r2SCAN run on ordered Al₀.₅Ga₀.₅Sb (P4̄m2) finished: excess enthalpy over a mechanical mixture of F4̄3m GaSb and F4̄3m AlSb = 3.981 meV/atom